Simulation summary

## Si–O bond cleavage in the low-k organosilicate cluster model Si(CH3)3–OSiH3 by HF with H3PO4 in aqueous solution, 3 further explicit waters, etchant at 1 mol/L, its parts already together, direct path with no adduct
LC-ωPBE-D3(BJ)/SMD//B3LYP-D4 results
remark: this method missed its lab check
Gibbs free energy of the reactant complex relative to the separated reactants at 25 °C: 21.8 kJ/mol
G(TS) − G(separated reactants) for Si–F bond making, Si–O bond breaking and 4 H transfers at 25 °C: 99.5 kJ/mol
G_rel of the product complex (25 °C, reference: infinitely separated reactants): 24.6 kJ/mol

## aqueous oxidation of the Si-Si bond of SiH3-SiH3 (a cluster model of silicon) by H2O2, 3 further explicit waters, etchant at 1 mol/L, multistep oxidation
ωB97M-V/SMD//B3LYP-D4 results
remark: this method missed its lab check
Gibbs free energy of the reactant complex relative to the separated reactants at 25 °C: 27.5 kJ/mol
Gibbs free energy of the first transition state (Si-O bond formation and 2 H transfers) relative to the separated reactants at 25 °C: 106.0 kJ/mol
free energy ΔG of the reaction intermediate referenced to infinitely separated reactants (adduct, 25 °C): 106.0 kJ/mol
free energy of the second transition state (Si–O bond forming, Si–Si and O–O bonds breaking, hydrogen transfer) with respect to the isolated reactants at 25 °C: 137.9 kJ/mol
G_rel of the product complex (25 °C, reference: infinitely separated reactants): -474.6 kJ/mol

## reaction GeH(GeH3)F-GeH3 + H2O (Ge-Ge cleavage, aqueous, Ge cluster model), 3 further explicit waters, in pure water, associative path
r2SCAN-D4/SMD//B3LYP-D4 results
remark: this method missed its lab check
Gibbs free energy of the reactant complex relative to the separated reactants at 25 °C: 20.2 kJ/mol
relative Gibbs energy of intermediate 1 (adduct, 25 °C, separated reactants = 0): 16.7 kJ/mol
Gibbs free energy of TS2 (Ge–Ge cleavage and H transfer) relative to the separated reactants at 25 °C: 130.2 kJ/mol
ΔG of the second intermediate vs. separated reactants (bond broken, new group bound to the center, 25 °C): 125.3 kJ/mol
G_rel of the product complex (25 °C, reference: infinitely separated reactants): 14.9 kJ/mol

## ethylenediamine-promoted Si–O bond hydrolysis of the SiO2 cluster model Si(OH)2F-OSiH3 in water, 3 further explicit waters, etchant at 1 mol/L, associative path
LC-ωPBE-D3(BJ)/SMD//B3LYP-D4 results
remark: this method missed its lab check
Gibbs free energy of the reactant complex relative to the separated reactants at 25 °C: -12.0 kJ/mol
Gibbs free energy of the first transition state (Si-O bond formation and 2 H transfers) relative to the separated reactants at 25 °C: 32.6 kJ/mol
free energy ΔG of the reaction intermediate referenced to infinitely separated reactants (adduct, 25 °C): -2.8 kJ/mol
G_rel(TS2) at 25 °C (Si–O bond rupture, isolated reactants = 0): 29.4 kJ/mol
G_rel of the product complex (25 °C, reference: infinitely separated reactants): -4.8 kJ/mol

## aqueous-phase Si–N bond breaking by NH3 in silicon nitride modeled by the Si(NH2)3-N(SiH3)2 cluster, 3 further explicit waters, etchant at 1 mol/L, associative path
ωB97M-V/SMD//B3LYP-D4 results
remark: this method missed its lab check
Gibbs free energy of the reactant complex relative to the separated reactants at 25 °C: 22.0 kJ/mol
Gibbs free energy of the first transition state (Si-O bond formation and H transfer) relative to the separated reactants at 25 °C: 93.1 kJ/mol
relative Gibbs energy of intermediate 1 (adduct, 25 °C, separated reactants = 0): 5.0 kJ/mol
Gibbs free energy of the second intermediate (adduct) relative to the separated reactants at 25 °C: 67.9 kJ/mol
G(TS3, Si-N breaking + H transfer) − G(separated reactants) at 25 °C: 117.5 kJ/mol
G_rel of the product complex (25 °C, reference: infinitely separated reactants): 27.7 kJ/mol

## wet-chemical oxidation of the Ge–Ge bond in the germanium model Ge(GeH3)2F-GeH3 with aqueous H2O2 as the oxidant, 3 further explicit waters, etchant at 1 mol/L, multistep oxidation
LC-ωPBE-D3(BJ)/SMD//B3LYP-D4 results
remark: this method missed its lab check
Gibbs free energy of the reactant complex relative to the separated reactants at 25 °C: 29.6 kJ/mol
free energy ΔG of the reaction intermediate referenced to infinitely separated reactants (adduct, 25 °C): 77.6 kJ/mol
relative Gibbs energy of TS2 at 25 °C (forming Ge–O, breaking Ge–Ge and O–O, separated reactants = 0): 155.9 kJ/mol
G_rel of the product complex (25 °C, reference: infinitely separated reactants): -345.7 kJ/mol

## the aqueous oxidation of the In-As bond of InCl2(H2O)-AsH2 (a cluster model of InAs) by H2O2, 3 further explicit waters, etchant at 1 mol/L, multistep oxidation
PBE0-D3(BJ)/SMD//B3LYP-D4 results
remark: this method missed its lab check; includes the metal's uptake of water; the metal may hold too few waters
Gibbs free energy of the reactant complex relative to the separated reactants at 25 °C: 7.5 kJ/mol
Gibbs energy of the first transition state relative to the separated reactants (As-O forms, O-O breaks and 3 H transfers, 25 °C): 87.3 kJ/mol
Gibbs energy of the intermediate relative to the separated reactants (with the bond whole and no new group other than water on the metal after the oxidant has split, 25 °C): -247.4 kJ/mol
G_rel of the product complex (25 °C, reference: infinitely separated reactants): -255.9 kJ/mol

## aqueous oxidation of the Si-H bond of Si(SiH3)3-H (a cluster model of silicon) by H2O2 with HF, 3 further explicit waters, etchant at 1 mol/L, its parts already together, one-step oxidation
r2SCAN-D4/SMD//B3LYP-D4 results
remark: this method missed its lab check
Gibbs free energy of the reactant complex relative to the separated reactants at 25 °C: 25.2 kJ/mol
Gibbs free energy of activation relative to the separated reactants at 25 °C (Si–O and H–O forming, Si–H and O–O breaking, 4 H transferred): 91.9 kJ/mol
G_rel of the product complex (25 °C, reference: infinitely separated reactants): -381.9 kJ/mol

## oxidation of the Si–Ge bond in the SiGe cluster model SiF3-GeH3 by H2O2 in aqueous solution, 3 further explicit waters, etchant at 1 mol/L, multistep oxidation
LC-ωPBE-D3(BJ)/SMD//B3LYP-D4 results
remark: this method missed its lab check
Gibbs free energy of the reactant complex relative to the separated reactants at 25 °C: 31.6 kJ/mol
Gibbs free energy of the first transition state (Si-O bond formation and H transfer) relative to the separated reactants at 25 °C: 35.7 kJ/mol
free energy ΔG of the reaction intermediate referenced to infinitely separated reactants (adduct, 25 °C): 34.9 kJ/mol
G_rel of TS2 (Ge–O formation, Si–Ge and O–O scission, H-transfer, 25 °C, zero at isolated reactants): 78.3 kJ/mol
G_rel of the product complex (25 °C, reference: infinitely separated reactants): -447.9 kJ/mol

## aqueous-phase Si–Br hydrolysis of SiH3-Br by H2O, 3 further explicit waters, in pure water, associative path
ωB97M-V/C-PCM//B3LYP-D4 results
remark: this method missed its lab check
Gibbs free energy of the reactant complex relative to the separated reactants at 25 °C: 24.7 kJ/mol
free energy ΔG of the reaction intermediate referenced to infinitely separated reactants (adduct, 25 °C): -0.9 kJ/mol
Gibbs free energy of TS2 (Si–Br bond cleavage with H transfer) relative to the separated reactants at 25 °C: 2.4 kJ/mol
G_rel of the product complex (25 °C, reference: infinitely separated reactants): -24.3 kJ/mol

## reaction of OH⁻ with the SiGe oxide model cluster GeF3-OSiH3 in water that breaks the Ge–O bond, 3 further explicit waters, etchant at 1 mol/L, associative path
PBE0-D3(BJ)/SMD//B3LYP-D4 results
remark: this method missed its lab check
Gibbs free energy of the reactant complex relative to the separated reactants at 25 °C: 40.5 kJ/mol
relative Gibbs energy of intermediate 1 (adduct, 25 °C, separated reactants = 0): -110.8 kJ/mol
ΔG of TS2 vs. separated reactants (Ge–O formation, 25 °C): -93.5 kJ/mol
Gibbs free energy of the second intermediate (adduct) relative to the separated reactants at 25 °C: -108.5 kJ/mol
ΔG(TS3, 2 H transfers) vs. separated reactants at 25 °C: -81.7 kJ/mol
free energy of adduct intermediate IM3 with respect to the isolated reactants at 25 °C: -91.2 kJ/mol

## Ga(OH)2(H2O)–PH2 + H2O (aqueous Ga–P cleavage, GaP cluster model), 2 further explicit waters, in pure water, hydrolysis
PBE0-D3(BJ)/SMD//B3LYP-D4 results
remark: this method missed its lab check; includes the metal's uptake of water; the metal may hold too few waters
Gibbs free energy of the reactant complex relative to the separated reactants at 25 °C: -11.5 kJ/mol
free energy of activation for step 1 (hydrogen transfer) relative to the separate reactants at 25 °C: 46.4 kJ/mol
free energy of the intermediate with respect to the isolated reactants at 25 °C (bond unbroken, no new group on the metal center except water): 16.7 kJ/mol
G_rel of the product complex (25 °C, reference: infinitely separated reactants): -4.4 kJ/mol